Computed values

At the harmonic transition-state theory on optB88-vdW//rev-vdW-DF2 level, decomposition of adsorbed CHCCHCC to adsorbed CHCC and adsorbed CHC on Al/Ir-terminated IrAl(110) (remark: the same calculation in rev-vdW-DF2 missed its lab check on barriers) shows a log10(k_f/s⁻¹) at 200 °C of -8.6, a log10(k_f/s⁻¹) at 300 °C of -4.7, a log10(k_f/s⁻¹) at 400 °C of -2.0 and a log10 of the reverse rate constant in s⁻¹ at 300 °C, per site at unit coverages of 3.4.

At the rev-vdW-DF2//r2SCAN+rVV10 level, the reaction O-H* + Hf(NMe2)4 → O-Hf(NMe2)3* + HNMe2 (Hf(NMe2)4 = tetrakis(dimethylamido)hafnium) at a full inhibitor layer of benzotriazole (bound by benzotriazole + OH* → C6H4N3* + H2O; 2.1 per nm²), less one molecule per cell, on amorphous SiO2 with 4.1 OH per nm² (1.45 nm² cell) (remark: not checked against measurements; one patch of a glass that a learned potential made; the reference layer relaxed to a lower form; the slab has a lower form) shows an E_TS − E(separated reactants) of -0.38 eV, an energy barrier with respect to the adsorbed state of 0.36 eV, an energy of the adsorbed products relative to the separated reactants of -2.13 eV and an overall reaction energy, separated reactants to separated products of -1.38 eV.